DFT results

r2SCAN gives orthorhombic Hf2ZrNi4Si4 in Immm, #71 (+2% uniaxial strain along [001]) a longest Ni–X distance (X = first-shell neighbor) of 2.823 Å and a mean transverse normal strain of -0.429 %.

r2SCAN gives monoclinic ordered Mo0.5W2.5Ir2Ni in Cm, #8 (+1.2% biaxial strain in the (001) plane) a longest Ni–X distance (X = first-shell neighbor) of 2.787 Å and an ε⊥ (normal to the (001) plane) of -1.296 %.